Calculated properties

## HfPdHg2 (P4/mmm)
TPSS results
remark: doubtful
average v_F: 4.483 10⁵ m/s